Simulation summary

| Compound | Space group | Case | Theory | Remark | Result |
|---|---|---|---|---|---|
| Hf2Cu2Ga | P4/mbm | - | optB86b-vdW | - | average DOS within approximately ±0.4 eV of the Fermi level 0.642 states/eV per atom |
| intermetallic CaMgLa<sub>2</sub> | P4/mmm, No. 123 | (110) face, 8.5 Å thick layer | HSE03+SOC | - | WF 2.86 eV |
| HfIr8 | I4/mmm | - | r2SCAN meta-GGA | - | calculated band-gap energy 0.00 eV |
| silver tetracyanoborate | P-43m, No. 215 | Se<sub>N</sub> center, 1 of 16 replaced | SCAN+rVV10 | doubtful: it includes the strain energy of another functional's geometry | energy of substitution 2.96 eV |
| intermetallic FePd<sub>8</sub> | I4/mmm, No. 139 | - | r²SCAN+rVV10 | - | average DOS within approximately ±0.2 eV of the Fermi level 0.784 states/eV per atom; electron spin polarization in an energy window around E<sub>F</sub> -49.63 %; highest spin magnetic moment among all atomic sites 3.618 μB |
| magnesium yttrium nitride (MgY<sub>2</sub>N) | P6<sub>3</sub>/mmc, No. 194 | Co<sub>Mg</sub> center, 1 of 8 replaced | r2SCAN meta-GGA | - | length of lattice vector a 3.486 angstrom; unit cell dimension c 16.52 angstrom; average distance from the impurity site to the 12 nearest atoms 3.437 angstrom; relative change in mean atomic volume -2.148 % |
| Hf2GeSb | P63/mmc | Bi substituting for Ge, 1 in 8 | r2SCAN meta-GGA | - | energy of substitution 1.55 eV |
| Au2In3 | P-3m1 | - | vdW-DF-cx | - | average DOS within approximately ±0.4 eV of the Fermi level 0.373 states/eV per atom |
| intermetallic Nb<sub>2</sub>CrIr<sub>9</sub> | P4/mmm, No. 123 | neutral V<sub>Ir</sub> center (site 3 of 4), vs. pure elements, 48 atoms/cell | r2SCAN meta-GGA | - | formation energy 2.95 eV |
| Zr<sub>8</sub>N<sub>3</sub>O<sub>2</sub> | C2/m, No. 12 | (110) face, 11.0 Å thick layer | WC | - | average DOS within approximately ±0.2 eV of the Fermi level 0.658 states/eV per atom |
| magnesium zirconium nitride (MgZrN<sub>2</sub>) | I4<sub>1</sub>/amd, No. 141 | (101) face, 16.0 Å thick layer | HISS | - | ionization potential 5.15 eV |
| MnAsSe | - | (001) film, about 8 Å thick (on the ordered crystal's own axes) | HSE06 hybrid DFT | - | average DOS within approximately ±0.2 eV of the Fermi level 0.313 states/eV per atom; electron spin polarization in an energy window around E<sub>F</sub> -9.28 %; highest spin magnetic moment among all atomic sites 3.742 μB |
| LaNiCuSi2 | I-4m2 | - | r²SCAN+SOC | - | cell volume per atom 16.6 Å³/atom |
| cesium lutetium telluride (CsLuTe<sub>2</sub>) | P6<sub>3</sub>/mmc, No. 194 | - | MS1 | - | electron effective mass m* 0.44 mₑ |
| copper niobate | P-1, No. 2 | Fe<sub>Cu</sub> center, 1 of 4 replaced | DFT (PBEsol) | not the ground state | net spin magnetisation per cell 7 μB; highest spin magnetic moment among all atomic sites 3.863 μB |
| Nb2W | I4/mmm | (001) surface, 19.4 Å film | r2SCAN meta-GGA | - | mean nearest-neighbor separation 2.766 angstrom; separation of the film's two opposite outermost atomic planes 17.79 angstrom; shortest interatomic distance d<sub>min</sub> 2.716 angstrom |